DFT results

The reaction PhPO3H2 → C6H6O3P* + H* (by O-H scission; PhPO3H2 = phenylphosphonic acid) on clean (110) surface of tungsten (1.13 nm² surface unit cell, gas-phase pressure of 10 Pa) was studied in transition-state theory on optB88-vdW//r2SCAN+rVV10 (remark: r2SCAN+rVV10 missed its lab check on sticking probabilities), where its log10 of the net rate per site in s⁻¹ at 150 °C, ignoring competing reactions equals 4.3, its log10 of the net rate per site in s⁻¹ at 250 °C, ignoring competing reactions equals 4.3, its log10 of the net rate per site in s⁻¹ at 350 °C, ignoring competing reactions equals 4.2 and its log10 of the net rate per site in s⁻¹ at 450 °C, ignoring competing reactions equals 4.2.
The reaction [C4H12NSi]* + Mo(CO)6 → [C4H12NSi]Mo(CO)5* + CO at a full inhibitor layer of bis(dimethylamino)dimethylsilane (bound by SiMe2(NMe2)2 + H* → SiC4H12N* + C2H7N; 2.1 per nm²) on amorphous SiO$_{2}$ surface with an OH density of 4.1 nm⁻² (1.45 nm² surface unit cell, gas-phase pressure of 10 Pa) was studied in transition-state theory on optB88-vdW//r2SCAN+rVV10 (remark: not checked against measurements; one patch of a glass that a learned potential made; the slab has a lower form; with estimated vibrations), where its log10 of the net rate per site in s⁻¹ at 150 °C, ignoring competing reactions equals -11.9, its log10 of the net rate per site in s⁻¹ at 250 °C, ignoring competing reactions equals -9.6 and its log10 of the net rate per site in s⁻¹ at 350 °C, ignoring competing reactions equals -8.0.
The reaction [C2H5O]* + MoCl5 → Cl* + [C2H5O]MoCl4 at a full inhibitor layer of ethanol (bound by EtOH + OH* → C2H5O* + H2O; 5.9 per nm²) on amorphous HfO$_{2}$ surface with an OH density of 6.7 nm⁻² (1.19 nm² surface unit cell, gas-phase pressure of 10 Pa) was studied in transition-state theory on r2SCAN+rVV10 (remark: not checked against measurements; an unconfirmed saddle; one patch of a glass that a learned potential made; with estimated vibrations), where its log10 of the net rate per site in s⁻¹ at 250 °C, ignoring competing reactions equals -6.5, its log10 of the net rate per site in s⁻¹ at 400 °C, ignoring competing reactions equals -5.5 and its log10 of the net rate per site in s⁻¹ at 550 °C, ignoring competing reactions equals -4.8.
The reaction N-H* + Si3H8 → N-SiH2(SiH3)* + SiH4 on a-Si$_{3}$N$_{4}$ slab terminated by NH$_{2}$ (4.3 nm⁻²) and NH (4.3 nm⁻²) (1.16 nm² surface unit cell, gas-phase pressure of 10 Pa) was studied in transition-state theory on ωB97M-V//r2SCAN+rVV10 (remark: r2SCAN+rVV10 missed its lab check on sticking probabilities; its edge-sharing tetrahedra may be unusually reactive; one patch of a glass that a learned potential made; other bonds change too; the saddle may be that of another motion; the slab has a lower form), where its log10 of the net rate per site in s⁻¹ at 150 °C, ignoring competing reactions equals -7.1, its log10 of the net rate per site in s⁻¹ at 250 °C, ignoring competing reactions equals -5.8, its log10 of the net rate per site in s⁻¹ at 350 °C, ignoring competing reactions equals -4.9 and its log10 of the net rate per site in s⁻¹ at 450 °C, ignoring competing reactions equals -4.2.
The reaction RuCp2 → C10H9Ru* + H* (by C-H scission; RuCp2 = bis(cyclopentadienyl)ruthenium) at a full inhibitor layer of butanal (bound by butanal → C4H7O* + ½ H2; 3.8 per nm²) on bare Ru(0001) (1.57 nm² cell, gas at 10 Pa) was studied in transition-state theory on rev-vdW-DF2//r2SCAN+rVV10 (remark: not checked against measurements; assumes that the H is carried off; the inhibitors move aside, over an unknown barrier; with estimated vibrations), where its log10 of the net rate per site in s⁻¹ at 150 °C, ignoring competing reactions equals -14.2, its log10 of the net rate per site in s⁻¹ at 250 °C, ignoring competing reactions equals -11.5 and its log10 of the net rate per site in s⁻¹ at 350 °C, ignoring competing reactions equals -9.7.
Within transition-state theory on r2SCAN+rVV10, the reaction Ru(tmm)(CO)3 → Ru(tmm)(CO)2* + CO (Ru(tmm)(CO)3 = tricarbonyl(trimethylenemethane)ruthenium) at a full inhibitor layer of ethanol (bound by EtOH + OH* → C2H5O* + H2O; 5.4 per nm²), less one molecule per cell, on amorphous Al$_{2}$O$_{3}$ surface with an OH density of 7.2 nm⁻² (1.11 nm² surface unit cell, gas-phase pressure of 10 Pa) (remark: not checked against measurements; a product has no bond to the surface, and might desorb; no saddle was found; one patch of a glass that a learned potential made; the products lie above the transition state; the slab has a lower form; with estimated vibrations) is found to have a log10 of the net rate per site in s⁻¹ at 150 °C, ignoring competing reactions of -22.5, a log10 of the net rate per site in s⁻¹ at 250 °C, ignoring competing reactions of -18.1 and a log10 of the net rate per site in s⁻¹ at 350 °C, ignoring competing reactions of -15.0.
Within transition-state theory on rev-vdW-DF2//r2SCAN+rVV10, the reaction MoO2Cl2 → MoO2Cl* + Cl* at a full inhibitor layer of pyridine (bound by pyridine → C5H4N* + ½ H2; 4.5 per nm²), less one molecule per cell, on TiN (100), bare (1.78 nm² surface unit cell, gas-phase pressure of 10 Pa) (remark: not checked against measurements; from a constrained structure, not a true saddle; the adsorbed precursor is ionized, so this holds only at about one per cell; the product can fall back, so it assumes a further step that takes 1 s; with estimated vibrations) is found to have a log10 of the net rate per site in s⁻¹ at 250 °C, ignoring competing reactions of -0.4, a log10 of the net rate per site in s⁻¹ at 400 °C, ignoring competing reactions of -3.5 and a log10 of the net rate per site in s⁻¹ at 550 °C, ignoring competing reactions of -5.4.
Within transition-state theory on r2SCAN+rVV10, the reaction OctPO3H2 → C8H18O3P* + H* (by O-H scission; OctPO3H2 = octylphosphonic acid) on clean (110) surface of molybdenum (1.54 nm² surface unit cell, gas-phase pressure of 10 Pa) (remark: this method missed its lab check on sticking probabilities; crowded by its periodic images) is found to have a log10 of the net rate per site in s⁻¹ at 150 °C, ignoring competing reactions of 4.3, a log10 of the net rate per site in s⁻¹ at 250 °C, ignoring competing reactions of 4.2, a log10 of the net rate per site in s⁻¹ at 350 °C, ignoring competing reactions of 4.2 and a log10 of the net rate per site in s⁻¹ at 450 °C, ignoring competing reactions of 4.1.